Computed values

Task: estimate the DFT-r2SCAN result for the (110) face of Co2FeSi (space group Fm-3m, no. 225) (terminated by Co2FeSi over Co2FeSi).
Answer: average surface stress (fxx + fyy)/2 (positive in tension) 3.9 N/m

Task: estimate the DFT-r2SCAN result for the (103) surface of UPd2Ge2 (space group I4/mmm) (ending in Pd over Ge).
Answer: average surface stress (fxx + fyy)/2 (positive in tension) 1.0 N/m

Task: estimate the DFT-r2SCAN result for the (10-10) face of Ba2La3Si7 (space group P-62m, no. 189) (terminated by Si over Ba).
Answer: average surface stress (fxx + fyy)/2 (positive in tension) 0.3 N/m

Task: estimate the DFT-r2SCAN result for the (01-12) face of In2Li3 (space group R-3m, no. 166) (terminated by half a layer of Li over Li and In).
Answer: average surface stress (fxx + fyy)/2 (positive in tension) 0.2 N/m

Q: What does DFT-r2SCAN give for the (10-10) face of kotulskite (PdTe) (terminated by Te over 2 Pd)?
A: The average surface stress (fxx + fyy)/2 (positive in tension) is 1.9 N/m.

Task: estimate the r2SCAN+rVV10 result for the (010) face of CrHgO6Pb2 (space group P-1, no. 2) (terminated by O over O and CrO).
Answer: average surface stress (fxx + fyy)/2 (positive in tension) 0.1 N/m

Q: What does DFT-r2SCAN give for the (100) face of CoGeS (space group P21/c, no. 14) (terminated by Ge over Co)?
A: The average surface stress (fxx + fyy)/2 (positive in tension) is -0.4 N/m.

Q: What does DFT-r2SCAN give for the (001) face of B2C2Lu (space group P4/mbm, no. 127) (terminated by half a layer of Lu over B2C2)?
A: The average surface stress (fxx + fyy)/2 (positive in tension) is 1.3 N/m.

Task: estimate the r2SCAN+U result for the (11-1) face of Cs2Fe2K4O5 (space group C2/m, no. 12) (terminated by Cs over K).
Answer: average surface stress (fxx + fyy)/2 (positive in tension) 0.5 N/m

Q: What does DFT-r2SCAN give for the (110) face of Pd3S4Y (space group Pm-3n, no. 223) (terminated by half a layer of PdS2 over Pd)?
A: The average surface stress (fxx + fyy)/2 (positive in tension) is 1.3 N/m.

Q: What does DFT-r2SCAN give for the (100) surface of Sr4AlNbO8 (space group P21/c) (ending in Sr over O)?
A: The average surface stress (fxx + fyy)/2 (positive in tension) is 0.4 N/m.

Q: What does DFT-r2SCAN give for the (110) face of In7Pd3 (space group Im-3m, no. 229) (terminated by half a layer of In over Pd)?
A: The average surface stress (fxx + fyy)/2 (positive in tension) is 0.1 N/m.

Task: estimate the DFT-r2SCAN result for the (001) face of N4Sc4Ti (space group I4/m, no. 87) (terminated by N4Sc4Ti over N4Sc4Ti).
Answer: average surface stress (fxx + fyy)/2 (positive in tension) 3.2 N/m

Task: estimate the DFT-r2SCAN result for the (0001) face of AlBiIrO6 (space group P-31c, no. 163) (terminated by half a layer of Bi over 3 O).
Answer: average surface stress (fxx + fyy)/2 (positive in tension) -0.3 N/m

Q: What does DFT-r2SCAN give for the (110) face of Al12Si (space group Im-3, no. 204) (terminated by half a layer of Si over Al)?
A: The average surface stress (fxx + fyy)/2 (positive in tension) is 1.0 N/m.

Q: What does DFT-r2SCAN give for the (110) face of Ni3Se2Te2V (space group Cmm2, no. 35) (terminated by half a layer of Ni over Te)?
A: The average surface stress (fxx + fyy)/2 (positive in tension) is 0.5 N/m.

Task: estimate the DFT-r2SCAN result for the (101) face of ErZn2 (space group Imma, no. 74) (terminated by 2 Zn over Er).
Answer: average surface stress (fxx + fyy)/2 (positive in tension) 0.9 N/m

Task: estimate the DFT-r2SCAN result for the (100) face of CaMg2Pt (space group Pnma, no. 62) (terminated by 2 Mg over Pt).
Answer: average surface stress (fxx + fyy)/2 (positive in tension) 0.1 N/m

Q: What does DFT-r2SCAN give for the (010) surface of Eu2AuGe3 (space group Fmmm) (ending in half a plane of Eu over AuGe3)?
A: The average surface stress (fxx + fyy)/2 (positive in tension) is -0.4 N/m.

Q: What does DFT-r2SCAN give for the (0001) face of Co3Ta (space group R-3m, no. 166) (terminated by Ta over 3 Co)?
A: The average surface stress (fxx + fyy)/2 (positive in tension) is 2.7 N/m.

Q: What does DFT-r2SCAN give for the (001) surface of Sc6Ru5Si (space group Cmmm) (ending in half a plane of Ru2Si over 3 Sc)?
A: The average surface stress (fxx + fyy)/2 (positive in tension) is 0.8 N/m.

Task: estimate the DFT-r2SCAN result for the (101) face of T′-La2O4Pd (terminated by half a layer of PdO over O).
Answer: average surface stress (fxx + fyy)/2 (positive in tension) 0.7 N/m

Task: estimate the DFT-r2SCAN result for the (101) face of Co4Fe3Si (space group I4/mmm, no. 139) (terminated by half a layer of Si over Co).
Answer: average surface stress (fxx + fyy)/2 (positive in tension) 2.2 N/m

Q: What does DFT-r2SCAN give for the (210) face of Lu2O5Ti (space group Pnma, no. 62) (terminated by 4 O over O)?
A: The average surface stress (fxx + fyy)/2 (positive in tension) is 2.5 N/m.

Q: What does DFT-r2SCAN give for the (0001) face of AsP2Sc3 (space group P-3m1, no. 164) (terminated by half a layer of As over Sc)?
A: The average surface stress (fxx + fyy)/2 (positive in tension) is 0.1 N/m.

Q: What does r2SCAN+rVV10 give for the (110) face of rock-salt EuS (terminated by EuS over EuS)?
A: The average surface stress (fxx + fyy)/2 (positive in tension) is 0.5 N/m.

Task: estimate the DFT-r2SCAN result for the (010) face of AlNZr3 (space group Cmcm, no. 63) (terminated by half a layer of Al over 2 Zr).
Answer: average surface stress (fxx + fyy)/2 (positive in tension) 1.9 N/m

Task: estimate the r2SCAN+rVV10 result for the (100) face of BaCu2Se4Sn (space group Ama2, no. 40) (terminated by half a layer of Ba over Se).
Answer: average surface stress (fxx + fyy)/2 (positive in tension) 0.2 N/m

Task: estimate the r2SCAN+rVV10 result for the (01-1) face of In2S3Si (space group P-1, no. 2) (terminated by In over InS).
Answer: average surface stress (fxx + fyy)/2 (positive in tension) 0.0 N/m

Q: What does DFT-r2SCAN give for the (101) surface of GdCo2Si2 (space group I4/mmm) (ending in Si over Co)?
A: The average surface stress (fxx + fyy)/2 (positive in tension) is 1.2 N/m.

Q: What does DFT-r2SCAN give for the (10-1) face of Ca2GaO6Ru (space group P21/c, no. 14) (terminated by 2 O over O)?
A: The average surface stress (fxx + fyy)/2 (positive in tension) is 1.6 N/m.